Simulation summary

When orthorhombic Sn2(BF4)F3 (Pnma, orthorhombic) is calculated with r2SCAN+rVV10, the calculated E_gap is 4.72 eV. We ran DFT (r2SCAN) on a carbon interstitial in rhombohedral Pd4Ag (R-3m, rhombohedral) and found that its binding energy of a single interstitial C atom is -0.34 eV, its change in cell volume induced by one extra carbon atom is 8.2 Å3 and its change in total cell magnetisation on addition of one carbon atom is -3.63 μB.